GGA-PBE gives a (001) slab of Ir2Al9 in P2_1/c, no. 14 (8.7 Å thick layer) a nearest-neighbor distance averaged over all atoms of 2.500 Å, a film thickness (nucleus to nucleus) of 8.189 Å and a shortest interatomic contact of 2.455 Å.
r²SCAN predicts that the (100) surface of Mg2Cu2SnSb in Pmn21 (8.7 Å film) has a nearest-neighbor distance averaged over all atoms of 2.613 Å, a film thickness (nucleus to nucleus) of 6.737 Å and a shortest interatomic contact of 2.543 Å.
GGA-PBE gives a (100) slab of CoCuSi2 in Pmn2_1, no. 31 (5.1 Å thick layer) a nearest-neighbor distance averaged over all atoms of 2.251 Å, a film thickness (nucleus to nucleus) of 3.468 Å and a shortest interatomic contact of 2.205 Å.
GGA-PBE gives a (11-20) film of AlN (about 8 Å thick, with In for the outermost Al) a nearest-neighbor distance averaged over all atoms of 1.940 Å, a vertical height h between the lowest and highest atoms of 6.682 Å and a nearest-neighbour separation between a substitutional atom and the host film of 2.144 Å.
GGA-PBE gives a (110) slab of potassium in Im-3m, no. 229 (7.5 Å thick layer) a nearest-neighbor distance averaged over all atoms of 4.539 Å, a film thickness (nucleus to nucleus) of 3.729 Å and a shortest interatomic contact of 4.539 Å.
PBE+D3(BJ) predicts that a sheet of alpha-TiCl3 in R-3 (1 layer) has a nearest-neighbor distance averaged over all atoms of 2.415 Å, a vertical height h between the lowest and highest atoms of 2.820 Å and a lattice constant a of 5.971 Å.
GGA-PBE gives a (100) slab of TiTaSi2 in Immm, no. 71 (8.9 Å thick layer) a nearest-neighbor distance averaged over all atoms of 2.565 Å, a film thickness (nucleus to nucleus) of 7.227 Å and a shortest interatomic contact of 2.527 Å.
GGA-PBE gives a (010) slab of ordered Hf0.5Ti0.5Si2 in Amm2, no. 38 (3.6 Å thick layer) a nearest-neighbor distance averaged over all atoms of 2.435 Å, a film thickness (nucleus to nucleus) of 4.708 Å and a shortest interatomic contact of 2.345 Å.
GGA-PBEsol gives a sheet of SnGeCr2Te6 a nearest-neighbor distance averaged over all atoms of 2.656 Å, a vertical height h between the lowest and highest atoms of 3.409 Å, a lattice constant a of 6.864 Å, a mean Ge–neighbor distance (4 nearest neighbors) of 2.598 Å and a mean Sn–neighbor distance (4 nearest neighbors) of 2.720 Å.
GGA-PBEsol gives a thin film exposing the (11-20) face of BAlN2 (around 9 Å in thickness, indices relative to the ordered structure's axes, outermost Al exchanged for Sc) a nearest-neighbor distance averaged over all atoms of 1.614 Å, a vertical height h between the lowest and highest atoms of 7.873 Å and a nearest-neighbour separation between a substitutional atom and the host film of 1.984 Å.
GGA-PBEsol gives a (0001) slab of ilmenite cadmium metastannate (15.0 Å thick layer) a nearest-neighbor distance averaged over all atoms of 2.090 Å, a film thickness (nucleus to nucleus) of 12.96 Å and a shortest interatomic contact of 2.044 Å.
GGA-PBEsol predicts that a (11-20) slab of PdTeSe in P3m1, no. 156 (3.9 Å thick layer) has a nearest-neighbor distance averaged over all atoms of 2.516 Å, a film thickness (nucleus to nucleus) of 2.827 Å and a shortest interatomic contact of 2.511 Å.